[B3LYP] Hg2MgPbTe4 in I-42m, keeping the MgCdHg2Te4 lattice: computed energy band gap = 1.09 eV
[WC] Cd3Lu4Ga in P4/mmm: DOS near EF (about ±0.2 eV) = 0.693 states/eV per atom
[HSE06@PBE] CdCsLuSe3 in Cmcm, keeping the CsLuCdTe3 lattice: computed energy band gap = 2.68 eV
[r2SCAN+rVV10] HfS2 in R-3m, keeping the MoS2 lattice: computed energy band gap = 0.00 eV [experiment: unstrained HfS2 (P-3m1): band gap 1.9 eV]